Calculated properties

RuPtO4 (Cmmm, orthorhombic) (-1.2% biaxial strain in the (001) plane) was studied in SevenNet-0 (machine-learned potential), where its lowest optical phonon at the zone centre (negative if imaginary) equals 108.2 cm⁻¹.
CrCu3Te3Se (R3m) was studied in MACE-MPA-0 (machine-learned potential), where its energy of formation equals -0.17 eV/atom.